Computed values

Formula  Space group  Case  Theory  Remark  A_iso(¹⁷⁷Hf) [MHz]  Axial part (A∥ − A_iso)/2 of the ¹⁷⁷Hf hyperfine tensor [MHz]
monoclinic HfO2  P21/c  Ta on Hf's site next to Zr on Hf's site, charge 0, spin 1/2, about C1 symmetry, nucleus: Hf with 7 O at 2.04 to 2.26 Å, 3.29 Å from the atom with the most spin  r²SCAN on HSE06 geometries  hardly checked against measurements for such a metal; the isotropic part lacks core polarization  6.07  0.22